DFT results

Formula; Space group; Case; Functional; Remark; Result
ScTi2N3; P-3m1, #164; -; r²SCAN+SOC; -; ΔEf -2.04 eV per atom
MoSiC2; Pmn21, #31; -; LDA; -; density of electronic states g(E) within roughly 0.2 eV on either side of the Fermi level 0.621 states/eV per atom
MgCd3Hg2Te6; P3m1, #156; -; PET-OMAD-S (machine-learned potential); -; volume per atom 34.2 Å^3/atom
Al2WO6; P-31m, #162; at a pressure of 7.5 GPa; B3PW91; -; theoretical Eg (direct) 4.668 eV
MoVS4; P2/m, #10; -; BEEF-vdW; doubtful: it relaxed to a cell whose proportions differ from the given one's by over 8%; density of electronic states g(E) within roughly 0.2 eV on either side of the Fermi level 0.544 states/eV per atom
LiAuTe2; P3m1, #156; -; GGA-PBEsol; without LO-TO splitting; ω_max(Γ) 356 cm^-1
Ca3Al2Te6; R3, #146; -3% (0001) biaxial strain; HSE; -; theoretical Eg (direct) 1.968 eV
WPdNi4; F-43m; -; HSE12; -; density of electronic states g(E) within roughly 0.2 eV on either side of the Fermi level 0.439 states/eV per atom
Al3As2N; Cmc21, #36; -; GGA-PBEsol; -; static k value 13.3
CuZnHgBS4; I-4, #82; -; r²SCAN0; -; volume per atom 17.8 Å^3/atom
Mn2ZnGaGe2; Cmcm, #63; -; PBEsol+DMFT; -; "maximum long-time d-shell magnetic moment in the paramagnetic phase 2.314 μB; largest equal-time local magnetic moment of any d shell 2.818 μB"
V4Se5S3; Cm, #8; -; rev-vdW-DF2; doubtful: it includes the strain energy of another functional's geometry; ΔEf -0.82 eV per atom
Ga2O; P63mc, #186; -; MS-PBEl; -; volume per atom 17.3 Å^3/atom
TiSnTaSe6; P3m1, #156; -; r²SCAN+D3(BJ); -; "lattice constant a 3.625 Å; c-axis length 18.50 Å; crystal density 6.476 g/cc; mean nearest-neighbour distance 2.614 Å; shortest Ta–X distance (X in the first shell) 2.617 Å; largest Ta–ligand distance in the first coordination shell 2.619 Å"
In3GaSe2S2; R3m; -; N12-SX; -; theoretical Eg (direct) 1.602 eV
ZrTi2N; Cmmm, #65; -; LDA; without LO-TO splitting; ω_max(Γ) 667 cm^-1